| compound | system | theory | remark | ε∞,aa | bb component of the electronic dielectric tensor | high-frequency relative permittivity parallel to the c axis |
|---|---|---|---|---|---|---|
| perovskite-type LaAlO3 | film orientation: (001), biaxial strain: -3%, SG: I4/mcm, axes: pseudocubic, a ≤ b | DFT-LDA | the same calculation in PBEsol on the r2SCAN+rVV10 structure missed its lab check | 4.68 | 4.68 | 4.91 |
| RP-type layered perovskite Sr3Hf2O7 | (001) film at +2% biaxial strain, space group Cmc21, the ideal Ruddlesden-Popper cell's axes a ≤ b | PBEsol on r2SCAN+rVV10 geometries | this method missed its lab check | 4.21 | 4.21 | 4.18 |
| RP-type layered perovskite Sr3Ti2O7 | (001) film at +3% biaxial strain, space group Cmc21, the ideal Ruddlesden-Popper cell's axes a ≤ b | DFT (PBEsol) | the same calculation in PBEsol on the r2SCAN+rVV10 structure missed its lab check | 5.08 | 5.08 | 5.12 |
| 8-formula-unit CaTiO3 perovskite supercell with 2 La substituted for Ca and 2 Sc for Ti | one SQS realization, zero-stress geometry, s.g. P1, a ≤ b ≤ c in pseudocubic notation | DFT-LDA | the same calculation in PBEsol on the r2SCAN+rVV10 structure missed its lab check | 5.84 | 5.76 | 5.78 |
| MgO/CaO superlattice (rock salt, (110) orientation) | 3 and 1 cation planes in turn, stress-free, space group Pmmm, pseudocubic axes a ≤ b | DFT-LDA | the same calculation in PBEsol on the r2SCAN+rVV10 structure missed its lab check | 3.40 | 3.40 | 3.45 |
| rutile-structured TiO2 with 2 yttrium substituted for titanium and 1 missing oxygen atom per 8 formula units | (110) film commensurately strained to a IrO2 substrate, minimum-energy configuration among those examined, Cm symmetry, ideal rutile axes ordered a ≤ b | DFT (PBEsol) | the same calculation in PBEsol on the r2SCAN+rVV10 structure missed its lab check; the rutile cell is partly reconstructed; for one orientation of the dopants | 5.30 | 5.60 | 6.00 |
| perovskite cell of 8 SrTiO3 units with 1 of its strontium atoms replaced by cadmium | P-4m2, cell relaxed at zero pressure, pseudocubic frame with a ≤ b ≤ c | DFT-LDA | the same calculation in PBEsol on the r2SCAN+rVV10 structure missed its lab check | 6.43 | 6.43 | 6.59 |
| rutile-structured TiO2 with 2 scandium substituted for titanium and 1 missing oxygen atom per 8 formula units | (110) film held at 0% biaxial epitaxial strain, most favorable configuration found, Imm2 (No. 44), ideal rutile coordinate system with a ≤ b | PBEsol on r2SCAN+rVV10 geometries | this method missed its lab check; for one orientation of the dopants | 5.77 | 5.77 | 6.44 |
| perovskite SrHfO3 with 2 Ba for Sr in 8 formula units | one quasi-random cell, stress-free, space group P21/m, pseudocubic axes a ≤ b ≤ c | DFT (PBEsol) | the same calculation in PBEsol on the r2SCAN+rVV10 structure missed its lab check | 4.50 | 4.51 | 4.55 |
| Sn-doped rutile TiO2 (3 Sn replacing Ti in 8 formula units) | 1 SQS, σij = 0, SG Imm2, ideal rutile axes, a ≤ b | PBEsol on r2SCAN+rVV10 geometries | this method missed its lab check; functionals give different space groups | 5.89 | 5.89 | 6.90 |
| Ruddlesden-Popper Ca4Hf3O10 | stress-free, space group P21/c, the ideal Ruddlesden-Popper cell's axes a ≤ b | DFT (PBEsol) | the same calculation in PBEsol on the r2SCAN+rVV10 structure missed its lab check; the Ruddlesden-Popper cell can't hold tilts that may lower it | 4.27 | 4.27 | 4.20 |
| rutile TiO2 | (110) film at -2% biaxial strain, space group Imma, the ideal rutile cell's axes a ≤ b | DFT-LDA | the same calculation in PBEsol on the r2SCAN+rVV10 structure missed its lab check | 7.20 | 7.20 | 8.57 |
| rutile-structured TiO2 with 2 yttrium substituted for titanium and 1 missing oxygen atom per 8 formula units | (110) film commensurately strained to a RuO2 substrate, minimum-energy configuration among those examined, Cm symmetry, ideal rutile axes ordered a ≤ b | PBEsol on r2SCAN+rVV10 geometries | this method missed its lab check; the rutile cell is partly reconstructed; for one orientation of the dopants | 5.24 | 5.55 | 5.93 |
| perovskite cell of 4 SrTiO3 units with 1 of its strontium atoms replaced by barium | film orientation: (110), biaxial strain: 0%, SG: Pm, axes: pseudocubic, a ≤ b | PBEsol on r2SCAN+rVV10 geometries | this method missed its lab check; for one orientation of the dopants | 6.18 | 6.18 | 6.23 |
| rock-salt MgO with 2 Be for Mg in 16 formula units | one quasi-random cell, (001) film at -2% biaxial strain, space group P1, pseudocubic axes a ≤ b | DFT-LDA | the same calculation in PBEsol on the r2SCAN+rVV10 structure missed its lab check | 3.11 | 3.13 | 3.16 |
| rutile TiO2 | epitaxial (111) film, 50% of the misfit to IrO2 accommodated elastically, space group C2/m, undistorted rutile axes with a ≤ b | PBEsol on r2SCAN+rVV10 geometries | this method missed its lab check; its symmetry isn't settled | 7.33 | 7.33 | 8.72 |